First-principles data

the FeVMoO7(010) surface in P-1, No. 2 (O-terminated, with FeO4 beneath) was studied in r2SCAN+U, where its surface energy equals 0.22 J/m².
Within DFT (r2SCAN), the (001) surface of DyNi2P2 in I4/mmm (ending in half a plane of Dy over P) is found to have a surface energy of 1.49 J/m².
Within DFT (r2SCAN), the (011) surface plane of BaCuO2(O2) in P-1, No. 2 (BaO-terminated, with O beneath) is found to have a surface energy of 0.36 J/m².
the Fe2GeO5(010) surface in P-1, No. 2 (Fe2O4-terminated, with FeGe2O4 beneath) was studied in r2SCAN+U, where its surface energy equals 1.00 J/m².
Within DFT (r2SCAN), the (310) surface of Co5Ir in C2/m (ending in Co5Ir over Co5Ir) is found to have a surface energy of 2.45 J/m².
Within DFT (r2SCAN), the (11-3) surface of La2MgIrO6 in P21/c (ending in O over 3 O) is found to have a surface energy of 1.43 J/m².
Within DFT (r2SCAN), the AgMg2GaS4(001) surface in I-42m, No. 121 (terminated by a half-occupied layer of Mg, with 2 S beneath) is found to have a surface energy of 0.88 J/m².
the Bi2(SO4)3(100) surface in C2/c, No. 15 (O-terminated, with O beneath) was studied in DFT (r2SCAN), where its surface energy equals 0.42 J/m².
The (10-1) surface of Y6Se5 in C2/m (ending in Y6Se5 over Y6Se5) was studied in r2SCAN+rVV10, where its surface energy equals 0.70 J/m².
Within r2SCAN+rVV10, the SrCaZnSbAs(010) surface in Cmc2_1, No. 36 (Sr-terminated, with As beneath) is found to have a surface energy of 1.03 J/m².
Within DFT (r2SCAN), the MgZr2N(10-14) surface in R-3m, No. 166 (Zr-terminated, with MgN beneath) is found to have a surface energy of 1.41 J/m².
Within DFT (r2SCAN), the Ru4Al3B2(100) surface in P4/mmm, No. 123 (terminated by a half-occupied layer of Ru2Al, with Al beneath) is found to have a surface energy of 2.26 J/m².
Within DFT (r2SCAN), the (100) surface of Cd3SiO5 in P4/nmm (ending in half a plane of Cd over O) is found to have a surface energy of 1.06 J/m².
Within r2SCAN+U, the Ba2CrO4(100) surface in Pnma, No. 62 (terminated by O (out of BaO), with Ba (out of BaO) and Ba beneath) is found to have a surface energy of 0.90 J/m².
Within r2SCAN+rVV10, the C2H6KN4O4P(010) surface in Fdd2, No. 43 (terminated by H (out of NH), with NH (out of NH2), CO, O, H (out of NH2), NH, KP, N (out of NH) and NH2 beneath) is found to have a surface energy of 0.38 J/m².
Within r2SCAN+rVV10, the (111) surface of SrBi3 in Pm-3m (ending in SrBi3 over SrBi3) is found to have a surface energy of 0.55 J/m².
the Mg8AgZn2(100) surface in C2/m, No. 12 (MgZn-terminated, with Mg beneath) was studied in DFT (r2SCAN), where its surface energy equals 0.87 J/m².
Within DFT (r2SCAN), the NaLi3Ge2(100) surface in Pnma, No. 62 (Na-terminated, with Li beneath) is found to have a surface energy of 0.50 J/m².
Within DFT (r2SCAN), the Al4GeO8(20-1) surface in C2/m, No. 12 (O-terminated, with Al beneath) is found to have a surface energy of 1.10 J/m².
Within DFT (r2SCAN), the (001) surface of SmTiO3Cl in C2/m (ending in Cl over Sm) is found to have a surface energy of 0.35 J/m².
Within r2SCAN+rVV10, the BaLaAuTe3(001) surface in Cmcm, No. 63 (terminated by a half-occupied layer of BaAuTe, with Te beneath) is found to have a surface energy of 0.57 J/m².
The (010) surface of CuTiF6 in P-1 (ending in F over 2 F) was studied in DFT (r2SCAN), where its surface energy equals 0.21 J/m².
Within DFT (r2SCAN), the MgCuAs(101) surface in P4/nmm, No. 129 (Mg-terminated, with Cu beneath) is found to have a surface energy of 0.85 J/m².
The (10-10) surface of MgZnMnF6 in P-31c (ending in half a plane of Mn2F4 over MgZnF4) was studied in r2SCAN+U, where its surface energy equals 0.85 J/m².
the InAlAs2(11-20) surface in R3m, No. 160 (InAlAs2-terminated, with InAlAs2 beneath) was studied in r2SCAN+rVV10, where its surface energy equals 0.77 J/m².
the YbNi(210) surface in Pnma, No. 62 (Ni-terminated, with Yb beneath) was studied in DFT (r2SCAN), where its surface energy equals 1.14 J/m².
Within DFT (r2SCAN), the (0001) surface of 1T-LiTiS2 in P-3m1 (ending in half a plane of Li over S) is found to have a surface energy of 0.65 J/m².
the Y4Al2O9(001) surface in P2_1/c, No. 14 (terminated by a half-occupied layer of O, with O, Y, Y, O, O, Al, AlO3, Y, Y, O, O, O, O, Y, Y, AlO3, Al, O, O, Y, Y, O and 2 O beneath) was studied in DFT (r2SCAN), where its surface energy equals 1.61 J/m².
the ZrSnF6(011) surface in P2/c, No. 13 (terminated by F (out of ZrF), with F, F, Zr (out of ZrF) and SnF beneath) was studied in r2SCAN+rVV10, where its surface energy equals 0.44 J/m².
Within DFT (r2SCAN), the (111) surface of YIr2B2 in Fddd (ending in Y over B) is found to have a surface energy of 1.67 J/m².
Within r2SCAN+U, the (100) surface of MnNbF6 in Fm-3m (ending in F over MnNbF4) is found to have a surface energy of 0.23 J/m².
Within DFT (r2SCAN), the IrAu4Zn5(001) surface in P4/mmm, No. 123 (terminated by a half-occupied layer of Zn, with Au, Zn, Au, Zn and Ir beneath) is found to have a surface energy of 1.13 J/m².